Calculated properties

HSE gives V_Si near the Si₂N₂O/Si(001) interface (Δz = 3.5 Å into Si from interface 1, site with coordination 4 (all Si)) (remark: one site in one model; a broken-symmetry spin state) a total spin magnetic moment (q = 0) of 0.00 Bohr magnetons, a shortest Si···Si separation across the vacancy, charge state 0 of 3.86 angstrom and a highest Hirshfeld atomic spin density, on Si, q = 0 of 0.51 Bohr magnetons. HSE gives an O vacancy next to 2 substitutional N on 2 neighboring O sites, near the interface of amorphous HfO₂ on amorphous In₃GaZn₂O₈ (within non-crystalline HfO₂, 0.1 Å from interface no. 1) (remark: one site in one model; involves a charge at which two N have bonded as N2 or its anion; the defect moves or rebonds away from this site) a total spin magnetic moment (q = +5) of 1 Bohr magnetons and a highest Hirshfeld atomic spin density, on N, q = +5 of 0.37 Bohr magnetons. HSE predicts that a Ga dangling-bond site backed by three N and substituted with Mg, near the interface of Si₃N₄ on the polar orientations of GaN (in the GaN, 0.6 Å away from interface 1 with Si₃N₄, gallium face (0001)) (remark: one site in one model; the defect moves or rebonds away from this site) has a total spin magnetic moment (q = -2) of 0.00 Bohr magnetons, a nearest-neighbor distance of the Mg atom, to N, charge state -2 of 2.031 angstrom and a partial charge of the magnesium atom from intrinsic atomic orbitals, charge state -2 of 1.56 e. HSE predicts that O-deficient site (V_O) with added H close to the a-HfO₂/a-SiO₂ interface (within non-crystalline HfO₂, 2.0 Å from interface no. 1) (remark: one site in one model) has a total spin magnetic moment (q = 0) of 1 Bohr magnetons, a nearest-neighbor distance of the H atom, to Hf, charge state 0 of 2.089 angstrom, a partial charge of the hydrogen atom from intrinsic atomic orbitals, charge state 0 of -0.30 e and a highest Hirshfeld atomic spin density, on Hf, q = 0 of 0.38 Bohr magnetons. HSE predicts that an N vacancy with added H and F near the interface of Si3N4 on Si(001) (located in Si, interface 1 at a distance of 0.1 Å) (remark: one site in one model) has a total spin magnetic moment (q = 0) of 1 Bohr magnetons and a highest Hirshfeld atomic spin density, on Si, q = 0 of 0.49 Bohr magnetons. r2SCAN+rVV10 predicts that one O atom on free-standing monolayer h-BN with a four-atom hole (one N and its three neighbours) whose 6 rim atoms are replaced by O (at its landing site) (remark: bonds of the sheet break open) has a M_tot (spin) of 0.00 Bohr magnetons. HSE gives Al on Zn's site near the interface of amorphous Al2O3 on amorphous InGaZn4O7 (2.4 Å into the amorphous InGaZn4O7 from interface 2, at a site bonded to 4 O) (remark: one site in one model) a total spin magnetic moment (q = +1) of 0.00 Bohr magnetons, a nearest-neighbor distance of the Al atom, to O, charge state +1 of 1.757 angstrom and a partial charge of the aluminum atom from intrinsic atomic orbitals, charge state +1 of 1.13 e. HSE gives interstitial O near the Ge(001)/HfO₂ interface (1.1 Å into the Ge from interface 1, the upper (001) face of Ge against HfO2, bonded to 2 Ge at charge +2, bonded to 1 Ge + 1 Hf at charge -2) (remark: one site in one model) a total spin magnetic moment (q = +2) of 0.00 Bohr magnetons, a nearest-neighbor distance of the O atom, to Ge, charge state +2 of 1.774 angstrom and a partial charge of the oxygen atom from intrinsic atomic orbitals, charge state +2 of -0.80 e. HSE gives a C vacancy near the SiO₂/4H-SiC(112̄0) interface (in 4H-SiC, 0.7 Å from interface 1, site coordinated by 4 Si) (remark: one site in one model) a total spin magnetic moment (q = -2) of 0.00 Bohr magnetons and a shortest Si···Si separation across the vacancy, charge state -2 of 2.37 angstrom. HSE gives N_O with added H near the a-SiO₂/a-InGaZnO₄ interface (within non-crystalline InGaZnO₄, 6.3 Å from interface no. 2) (remark: one site in one model; the passivant doesn't stay bonded at the defect) a total spin magnetic moment (q = +4) of 0.00 Bohr magnetons. HSE gives V_Ge near the GeO₂/Ge(001) interface (Δz = 5.1 Å into Ge from interface 1, site with coordination 4 (all Ge)) (remark: one site in one model) a total spin magnetic moment (q = -4) of 0.00 Bohr magnetons and a shortest Ge···Ge separation across the vacancy, charge state -4 of 2.96 angstrom. HSE predicts that interstitial O near the interface of amorphous La2O3 on amorphous SiO2 (3.2 Å into the amorphous La2O3 from interface 1, bonded to 4 La + 1 O at charge +2, bonded to 4 La at charge -2) (remark: one site in one model; the defect moves or rebonds away from this site) has a total spin magnetic moment (q = +1) of 1 Bohr magnetons, a nearest-neighbor distance of the O atom, to La, charge state +1 of 2.374 angstrom, a partial charge of the oxygen atom from intrinsic atomic orbitals, charge state +1 of -0.61 e and a highest Hirshfeld atomic spin density, on O, q = +1 of 0.48 Bohr magnetons. HSE gives interstitial H near the Si(001)/HfSiO₄ interface (0.1 Å into the Si from interface 2, the lower (001) face of Si against HfSiO4, bonded to 1 O at charge +1, bonded to 1 Si at charge -1) (remark: one site in one model; its rebonding leaves an atom further out short of a bond) a total spin magnetic moment (q = 0) of 1 Bohr magnetons, a nearest-neighbor distance of the H atom, to Si, charge state 0 of 1.506 angstrom, a partial charge of the hydrogen atom from intrinsic atomic orbitals, charge state 0 of -0.09 e and a highest Hirshfeld atomic spin density, on Si, q = 0 of 0.47 Bohr magnetons. HSE gives a V_O–2H complex near the HfO₂/GaN(0001) interface (0.8 Å inside the a-HfO₂ layer, measured from interface 1 with the Ga-face (0001) of GaN) (remark: one site in one model; the passivant doesn't stay bonded at the defect) a total spin magnetic moment (q = +3) of 1 Bohr magnetons and a highest Hirshfeld atomic spin density, on Ga, q = +3 of 0.35 Bohr magnetons. HSE gives La on Si's site near the interface of SiO2 on Si0.75Ge0.25(001) strained to Si (1.7 Å into the amorphous SiO2 from interface 1, at a site bonded to 4 O) (remark: one site in one model) a total spin magnetic moment (q = -1) of 0.00 Bohr magnetons, a nearest-neighbor distance of the La atom, to O, charge state -1 of 2.181 angstrom and a partial charge of the lanthanum atom from intrinsic atomic orbitals, charge state -1 of 1.25 e. HSE predicts that the nitrogen vacancy with an added hydrogen atom near the interface of Al₂O₃ deposited on GaN(0001) (in the GaN, 6.2 Å away from interface 2 with Al₂O₃, nitrogen face (0001̄)) (remark: one site in one model; the passivant doesn't stay bonded at the defect) has a total spin magnetic moment (q = +2) of 0.00 Bohr magnetons and a partial charge of the hydrogen atom from intrinsic atomic orbitals, charge state +2 of -0.17 e. HSE predicts that Se on Si's site near the interface of pseudomorphic Si0.75Ge0.25 on Si(001) (2.0 Å into the Si from interface 1, at a site bonded to 4 Si) (remark: one site in one model) has a total spin magnetic moment (q = 0) of 0.00 Bohr magnetons, a nearest-neighbor distance of the Se atom, to Si, charge state 0 of 2.519 angstrom and a partial charge of the selenium atom from intrinsic atomic orbitals, charge state 0 of -0.04 e. HSE predicts that interstitial C near the Si(001)/Si₄O₅N₂ interface (0.7 Å into the Si from interface 2, bonded to 1 H + 3 Si at charge +2, bonded to 3 Si at charge -2) (remark: one site in one model) has a total spin magnetic moment (q = 0) of 0.00 Bohr magnetons, a nearest-neighbor distance of the C atom, to Si, charge state 0 of 1.753 angstrom and a partial charge of the carbon atom from intrinsic atomic orbitals, charge state 0 of -1.21 e. HSE predicts that N vacancy close to the Al₀.₂₅Ga₀.₇₅N(0001)/Al₂O₃ interface (0.9 Å inside Al₀.₂₅Ga₀.₇₅N from its N-polar (0001̄) interface with Al₂O₃ (interface 2), bonded to 1 Al and 3 Ga) (remark: one site in one model) has a total spin magnetic moment (q = -1) of 0.00 Bohr magnetons and a shortest Ga···Ga separation across the vacancy, charge state -1 of 2.59 angstrom. HSE gives a regular Ga atom (as a self-trapping site) near the interface of amorphous Al2O3 on amorphous InGa3Zn2O8 (4.1 Å into the amorphous InGa3Zn2O8 from interface 1, at a site bonded to 4 O) (remark: one site in one model) a total spin magnetic moment (q = 0) of 0.00 Bohr magnetons. HSE gives the arsenic vacancy with 2 added fluorine atoms near the interface of Al₂O₃ on As-terminated GaAs(001) (0.7 Å deep in GaAs, interface 1, top As-terminated GaAs(001)/Al₂O₃ interface) (remark: one site in one model; the defect moves or rebonds away from this site) a total spin magnetic moment (q = +1) of 0.00 Bohr magnetons. HSE predicts that a Ga vacancy near the interface of SiO2 on GaN(1-100) (6.3 Å into the GaN from interface 1, at a site bonded to 4 N) (remark: one site in one model; the defect moves or rebonds away from this site) has a total spin magnetic moment (q = +4) of 1 Bohr magnetons, a shortest N···N separation across the vacancy, charge state +4 of 1.41 angstrom and a highest Hirshfeld atomic spin density, on N, q = +4 of 0.41 Bohr magnetons. HSE predicts that an oxygen vacancy near the a-SiO₂/β-Ga₂O₃(2̄01) interface (site 6.1 Å inside β-Ga₂O₃, measured from interface 2, coordinated by 4 Ga) (remark: one site in one model) has a total spin magnetic moment (q = 0) of 0.00 Bohr magnetons and a shortest Ga···Ga separation across the vacancy, charge state 0 of 2.81 angstrom. rev-vdW-DF2 on r2SCAN+rVV10 geometries gives one fluorine atom on suspended monolayer 1H-MoS₂ with a single top-side sulfur vacancy (where it lands from below) a M_tot (spin) of 1 Bohr magnetons.